Calculated properties

1. amorphous InGaZnO_x (In/Ga/Zn molar ratio 2/3/1), O atom (bonded to 1 In and 2 Ga; to 2 In and 2 Ga without the defect; 3.76 Å from the defect) at an O vacancy (charge +2; the missing O was bonded to 1 In and 2 Ga; nearest metals In at 2.0 Å, Ga at 2.3 Å, Ga at 2.5 Å, Ga at 3.5 Å and Ga at 3.7 Å): LAK on r2SCAN geometries (remark: such values missed their lab check; a learned potential made the glass; includes a lasting rearrangement of the glass) quadrupole coupling C_Q of ¹⁷O 4.06 MHz
2. amorphous ternary oxide containing indium and zinc in a mole ratio of 1 to 2, O atom (bonded to 4 In; 4.00 Å from the defect) at an O vacancy with one H 2.4 Å away (charge -1; as H on metal; the missing O was bonded to 2 In and 2 Zn; the metals nearest to the vacant site are In at 1.8 Å, Zn at 2.2 Å, In at 2.4 Å, Zn at 2.4 Å and Zn at 3.5 Å): r²SCAN (remark: such values missed their lab check; a learned potential made the glass; it may ionize in a larger cell; metals trap two of the electrons, and in HSE06 such forms are almost never as stable as charge +1) quadrupole coupling C_Q of ¹⁷O 2.35 MHz, field-gradient asymmetry η 0.54
3. amorphous InGaZnO_x (In/Ga/Zn molar ratio 5/1/6), O atom (bonded to 1 In and 3 Zn; 3.26 Å from the defect) at an O vacancy with one H 2.1 Å away (charge -1; as H on metal; the missing O was bonded to 2 In and 2 Zn; the metals nearest to the vacant site are In at 1.4 Å, Zn at 2.2 Å, Zn at 2.6 Å, Zn at 2.7 Å and In at 2.7 Å): HSE06 on r2SCAN geometries (remark: such values missed their lab check; a learned potential made the glass; the structure isn't a minimum in HSE06; it may ionize in a larger cell; metals trap two of the electrons, and in HSE06 such forms are almost never as stable as charge +1) quadrupole coupling C_Q of ¹⁷O 3.17 MHz
4. amorphous InGaZnO_x (In/Ga/Zn molar ratio 1/4/1), O atom (bonded to 3 Ga; 2.91 Å from the defect) at an O vacancy holding one H (charge +1; as H on metal; the missing O was bonded to 1 In, 2 Ga and 1 Zn; nearest metals Ga at 1.8 Å, Zn at 2.1 Å, Ga at 2.3 Å, In at 2.4 Å and Ga at 3.5 Å): r²SCAN (remark: such values missed their lab check; a learned potential made the glass) quadrupole coupling C_Q of ¹⁷O 6.45 MHz, field-gradient asymmetry η 0.17
5. amorphous In-Ga-Zn oxide (In:Ga:Zn = 1:2:1), O atom (bonded to 2 Ga and 1 Zn; 3.07 Å from the defect) at interstitial H (charge -1; as a hydroxyl; nearest metals Ga at 2.4 Å, Ga at 2.5 Å, In at 3.1 Å, Ga at 3.3 Å and Ga at 3.3 Å): r²SCAN (remark: such values missed their lab check; a learned potential made the glass; metals trap two of the electrons, and in HSE06 such forms are almost never as stable as charge +1; includes a lasting rearrangement of the glass) quadrupole coupling C_Q of ¹⁷O 4.40 MHz, field-gradient asymmetry η 0.62
6. amorphous ternary oxide containing indium and zinc in a mole ratio of 1 to 3, O atom (bonded to 3 In; to 3 In and 1 Zn without the defect; 3.95 Å from the defect) at interstitial H (charge -1; as a hydroxyl; nearest metals Zn at 2.5 Å, Zn at 2.6 Å, Zn at 2.7 Å, Zn at 2.7 Å and Zn at 2.8 Å): r²SCAN (remark: such values missed their lab check; a learned potential made the glass; it may ionize in a larger cell; metals trap two of the electrons, and in HSE06 such forms are almost never as stable as charge +1; includes a lasting rearrangement of the glass) quadrupole coupling C_Q of ¹⁷O 4.62 MHz, field-gradient asymmetry η 0.54
7. amorphous Ga2O3, O atom (of a hydroxyl; neighbours Ga at 1.89 Å (which has 4 O), Ga at 2.05 Å (5 O); H at 0.985 Å; 0.99 Å from the defect) at interstitial H (charge -1; as a hydroxyl; nearest metals Ga at 2.3 Å, Ga at 2.3 Å, Ga at 2.4 Å, Ga at 2.5 Å and Ga at 2.9 Å): HSE06 on r2SCAN geometries (remark: such values missed their lab check; a learned potential made the glass; metals trap two of the electrons; includes a lasting rearrangement of the glass; the sign means little, as η is near 1) quadrupole coupling C_Q of ¹⁷O 5.55 MHz, field-gradient asymmetry η 0.81
8. amorphous InGaZnO_x (In/Ga/Zn molar ratio 3/2/1), O atom (bonded to 2 Ga and 1 Zn at 1.85 to 2.12 Å), defect-free, quenched sample 3: r2SCAN with semicore states (remark: such values missed their lab check; a learned potential made the glass; the sign means little, as η is near 1) quadrupole coupling C_Q of ¹⁷O -5.17 MHz
9. amorphous ternary oxide containing indium and gallium in a mole ratio of 3 to 1, O atom (bonded to 3 In; 2.97 Å from the defect) at interstitial H (charge -1; as H on metal; nearest metals In at 1.9 Å, In at 1.9 Å, In at 2.4 Å, In at 3.1 Å and In at 3.2 Å): LAK on r2SCAN geometries (remark: such values missed their lab check; a learned potential made the glass; usually not the lowest form at this charge) quadrupole coupling C_Q of ¹⁷O 4.42 MHz
10. amorphous ternary oxide containing gallium and zinc in a mole ratio of 1 to 2, O atom (bonded to 4 Zn; 3.89 Å from the defect) at interstitial H (charge -1; as H on metal; nearest metals Zn at 1.6 Å, Zn at 2.0 Å, Zn at 2.7 Å, Zn at 2.9 Å and Zn at 3.0 Å): HSE06 on r2SCAN geometries (remark: such values missed their lab check; a learned potential made the glass; usually not the lowest form at this charge; includes a lasting rearrangement of the glass) quadrupole coupling C_Q of ¹⁷O 1.28 MHz
11. amorphous InGaZnO_x (In/Ga/Zn molar ratio 1/1/2), O atom (bonded to 2 In and 2 Zn; 2.77 Å from the defect) at an O vacancy (charge +2; the missing O was bonded to 2 In, 1 Ga and 1 Zn; nearest metals In at 2.3 Å, Zn at 2.5 Å, Ga at 2.8 Å, In at 2.8 Å and Ga at 3.0 Å): HSE06 on r2SCAN geometries (remark: such values missed their lab check; a learned potential made the glass) quadrupole coupling C_Q of ¹⁷O 1.86 MHz
12. amorphous ternary oxide containing gallium and zinc in a mole ratio of 5 to 1, O atom (bonded to 2 Ga; to 3 Ga without the defect; 1.61 Å from the defect) at interstitial H (charge +1; as a hydroxyl; nearest metals Ga at 2.3 Å, Ga at 2.4 Å, Ga at 2.5 Å, Ga at 2.6 Å and Ga at 3.4 Å): LAK on r2SCAN geometries (remark: such values missed their lab check; a learned potential made the glass; includes a lasting rearrangement of the glass) quadrupole coupling C_Q of ¹⁷O -4.59 MHz
13. amorphous InGaZnO4, O atom (bonded to 1 In, 1 Ga and 1 Zn; 3.02 Å from the defect) at interstitial H (charge -1; as H on metal; nearest metals In at 1.8 Å, In at 2.2 Å, Zn at 2.4 Å, Ga at 3.1 Å and Ga at 3.3 Å): LAK on r2SCAN geometries (remark: such values missed their lab check; a learned potential made the glass; usually not the lowest form at this charge; includes a lasting rearrangement of the glass) quadrupole coupling C_Q of ¹⁷O 4.86 MHz
14. amorphous ternary oxide containing indium and gallium in a mole ratio of 2 to 1, O atom (bonded to 1 In and 2 Ga; 2.50 Å from the defect) at an O vacancy with one H 4.1 Å away (charge -1; as H on metal; the missing O was bonded to 1 In and 2 Ga; the metals nearest to the vacant site are In at 1.6 Å, In at 1.6 Å, In at 2.9 Å, In at 3.2 Å and Ga at 3.5 Å): HSE06 on r2SCAN geometries (remark: such values missed their lab check; a learned potential made the glass; metals trap two of the electrons, and in HSE06 such forms are almost never as stable as charge +1) quadrupole coupling C_Q of ¹⁷O 6.22 MHz
15. amorphous ternary oxide containing indium and gallium in a mole ratio of 1 to 5, O atom (bonded to 3 Ga; 2.64 Å from the defect) at an O vacancy (charge +2; the missing O was bonded to 4 Ga; nearest metals Ga at 2.1 Å, Ga at 2.3 Å, Ga at 2.4 Å, Ga at 2.7 Å and Ga at 3.1 Å): LAK on r2SCAN geometries (remark: such values missed their lab check; a learned potential made the glass; includes a lasting rearrangement of the glass) quadrupole coupling C_Q of ¹⁷O 6.12 MHz
16. amorphous InGaZnO_x (In/Ga/Zn molar ratio 3/1/2), O atom (bonded to 2 In and 1 Ga; 3.59 Å from the defect) at an O vacancy (charge +2; the missing O was bonded to 2 In, 1 Ga and 1 Zn; nearest metals In at 1.9 Å, Ga at 2.0 Å, In at 2.6 Å, In at 2.9 Å and Zn at 3.2 Å): HSE06 on r2SCAN geometries (remark: such values missed their lab check; a learned potential made the glass; includes a lasting rearrangement of the glass; the sign means little, as η is near 1) quadrupole coupling C_Q of ¹⁷O -5.08 MHz
17. amorphous Ga-Zn oxide (Ga:Zn = 1:5), O atom (bonded to 4 Zn at 1.89 to 2.04 Å), defect-free, quenched sample 4: LAK on r2SCAN geometries (remark: such values missed their lab check; a learned potential made the glass) quadrupole coupling C_Q of ¹⁷O 1.83 MHz
18. amorphous ternary oxide containing indium and gallium in a mole ratio of 1 to 2, O atom (bonded to 3 In; 3.36 Å from the defect) at an O vacancy holding one H (charge +1; as H on metal; the missing O was bonded to 1 In and 2 Ga; nearest metals Ga at 1.7 Å, In at 2.0 Å, Ga at 2.6 Å, Ga at 3.3 Å and In at 3.4 Å): HSE06 on r2SCAN geometries (remark: such values missed their lab check; a learned potential made the glass) quadrupole coupling C_Q of ¹⁷O 5.16 MHz
19. amorphous In-Ga-Zn oxide (In:Ga:Zn = 4:2:3), O atom (bonded to 3 In; 3.66 Å from the defect) at an O vacancy with one H 2.7 Å away (charge -1; as H on metal; the missing O was bonded to 1 In, 1 Ga and 1 Zn; the metals nearest to the vacant site are Zn at 1.8 Å, In at 1.8 Å, In at 2.8 Å, In at 2.9 Å and Ga at 3.1 Å): r²SCAN (remark: such values missed their lab check; a learned potential made the glass; metals trap two of the electrons, and in HSE06 such forms are almost never as stable as charge +1; the sign means little, as η is near 1) quadrupole coupling C_Q of ¹⁷O -4.08 MHz, field-gradient asymmetry η 0.97
20. amorphous InGaZnO_x (In/Ga/Zn molar ratio 3/1/1), O atom (bonded to 2 In and 2 Ga; 3.66 Å from the defect) at an O vacancy with one H 3.6 Å away (charge -1; as H on metal; the missing O was bonded to 3 In; the metals nearest to the vacant site are Ga at 1.7 Å, In at 1.7 Å, In at 2.3 Å, In at 3.1 Å and In at 3.1 Å): HSE06 on r2SCAN geometries (remark: such values missed their lab check; a learned potential made the glass; it may ionize in a larger cell; metals trap two of the electrons, and in HSE06 such forms are almost never as stable as charge +1) quadrupole coupling C_Q of ¹⁷O -3.23 MHz
21. amorphous ternary oxide containing indium and zinc in a mole ratio of 5 to 1, O atom (bonded to 4 In; 3.13 Å from the defect) at interstitial H (charge -1; as H on metal; nearest metals In at 1.8 Å, In at 1.9 Å, In at 2.1 Å, Zn at 3.1 Å and In at 3.4 Å): r²SCAN (remark: such values missed their lab check; a learned potential made the glass; the structure isn't a minimum in HSE06; usually not the lowest form at this charge) quadrupole coupling C_Q of ¹⁷O 2.44 MHz, field-gradient asymmetry η 0.60
22. amorphous InGaZnO_x (In/Ga/Zn molar ratio 4/1/1), O atom (bonded to 2 In and 1 Ga; 2.85 Å from the defect) at an O vacancy with one H 3.2 Å away (charge -1; as H on metal; the missing O was bonded to 2 In, 1 Ga and 1 Zn; the metals nearest to the vacant site are Ga at 1.5 Å, In at 1.9 Å, In at 2.1 Å, Ga at 3.7 Å and In at 3.8 Å): LAK on r2SCAN geometries (remark: such values missed their lab check; a learned potential made the glass; it may ionize in a larger cell; metals trap two of the electrons, and in HSE06 such forms are almost never as stable as charge +1; includes a lasting rearrangement of the glass) quadrupole coupling C_Q of ¹⁷O 3.47 MHz
23. amorphous ternary oxide containing indium and zinc in a mole ratio of 2 to 1, O atom (bonded to 2 In and 2 Zn; 3.91 Å from the defect) at an O vacancy holding two H (charge +2; as one H on metal and a hydroxyl; the missing O was bonded to 4 In; nearest metals In at 2.1 Å, In at 2.3 Å, In at 2.3 Å, In at 2.7 Å and Zn at 3.7 Å): r²SCAN (remark: such values missed their lab check; a learned potential made the glass) quadrupole coupling C_Q of ¹⁷O 2.36 MHz, field-gradient asymmetry η 0.29
24. amorphous ternary oxide containing gallium and zinc in a mole ratio of 1 to 1, O atom (bonded to 2 Ga and 1 Zn; 3.24 Å from the defect) at interstitial H (charge -1; as H on metal; nearest metals Zn at 1.7 Å, Zn at 1.7 Å, Ga at 2.6 Å, Ga at 3.0 Å and Zn at 3.4 Å): r²SCAN (remark: such values missed their lab check; a learned potential made the glass; the structure isn't a minimum in HSE06; usually not the lowest form at this charge) quadrupole coupling C_Q of ¹⁷O 4.34 MHz, field-gradient asymmetry η 0.29
25. amorphous ternary oxide containing indium and zinc in a mole ratio of 1 to 5, O atom (bonded to 1 In and 3 Zn; 2.70 Å from the defect) at interstitial H (charge +1; as a hydroxyl; nearest metals Zn at 2.4 Å, Zn at 2.4 Å, Zn at 2.5 Å, In at 2.7 Å and Zn at 2.7 Å): HSE06 on r2SCAN geometries (remark: such values missed their lab check; a learned potential made the glass) quadrupole coupling C_Q of ¹⁷O -2.51 MHz
26. amorphous In-Ga-Zn oxide (In:Ga:Zn = 5:1:3), O atom (bonded to 3 In and 1 Zn at 2.00 to 2.25 Å), defect-free, quenched sample 5: LAK on r2SCAN geometries (remark: such values missed their lab check; a learned potential made the glass) quadrupole coupling C_Q of ¹⁷O 4.48 MHz
27. amorphous InGaZnO_x (In/Ga/Zn molar ratio 2/1/3), O atom (neighbours In at 2.07 Å (which has 5 O), In at 2.12 Å (4 O), In at 2.16 Å (5 O); 2.63 Å from the defect) at interstitial H (charge -1; as H on metal; nearest metals Ga at 1.6 Å, In at 2.1 Å, In at 2.9 Å, Zn at 3.4 Å and Ga at 3.7 Å): r²SCAN (remark: such values missed their lab check; a learned potential made the glass; usually not the lowest form at this charge; includes a lasting rearrangement of the glass) quadrupole coupling C_Q of ¹⁷O 5.57 MHz, field-gradient asymmetry η 0.61
28. amorphous ternary oxide containing indium and zinc in a mole ratio of 1 to 1, O atom (bonded to 3 In and 1 Zn; 3.56 Å from the defect) at an O vacancy with one H 2.0 Å away (charge -1; as H on metal; the missing O was bonded to 3 In and 1 Zn; the metals nearest to the vacant site are Zn at 1.5 Å, In at 2.0 Å, In at 2.3 Å, In at 2.8 Å and In at 3.0 Å): LAK on r2SCAN geometries (remark: such values missed their lab check; a learned potential made the glass; it may ionize in a larger cell; metals trap two of the electrons, and in HSE06 such forms are almost never as stable as charge +1; the sign means little, as η is near 1) quadrupole coupling C_Q of ¹⁷O 1.37 MHz
29. amorphous ternary oxide containing indium and gallium in a mole ratio of 1 to 1, O atom (bonded to 2 In and 1 Ga; 3.28 Å from the defect) at an O vacancy with one H 2.4 Å away (charge -1; as H on metal; the missing O was bonded to 1 In and 2 Ga; the metals nearest to the vacant site are Ga at 1.3 Å, In at 1.9 Å, Ga at 2.2 Å, Ga at 3.6 Å and In at 3.6 Å): LAK on r2SCAN geometries (remark: such values missed their lab check; a learned potential made the glass; metals trap two of the electrons, and in HSE06 such forms are almost never as stable as charge +1) quadrupole coupling C_Q of ¹⁷O 3.30 MHz